Simulation summary

r2SCAN molecular dynamics predicts that the recoil ejection of Ti from the surface of initially bare TiN(100), then modified (N replaced by O: 2.8 per nm²) (kick along the outward normal to the Ti atom, which has 3 Ti-N and 2 Ti-O bonds to the surface and lies 0.22 Å below the highest atom, 0.71 nm² cell at 0 K, one trajectory after a recoil of 8.224 eV) has a kinetic energy of Ti along the surface normal at t = 108.16 fs of 0.83 eV, a kinetic energy of Ti along the surface normal at t = 136.23 fs of 0.68 eV and a kinetic energy of Ti along the surface normal at t = 167.1 fs of 0.60 eV.